{"compound": "[Sr(C2H5O7P2)(H2O)7]- in aqueous media", "system": "dodecahedral, singlet, ligand bound by 1 phosphoryl O, protonated at alcohol O and phosphoryl O; ligand, in any protonation state: 1-hydroxyethane-1,1-diphosphonate", "method": "ωB97M-V/SMD//B3LYP-D4 with no outer waters", "Sr–ligand phosphoryl O Wiberg bond index": 0.07, "min. Sr–O(aqua) Wiberg bond order (WBO)": 0.03, "maximum Sr–OH₂ Wiberg bond index": 0.05}